Computed values

| Crystal | Space group | Method | Magnetic moment [μB per atom] |
|---|---|---|---|
| ordered Bi2Te2.5S0.5 | R-3m | optB86b-vdW | 0.0 |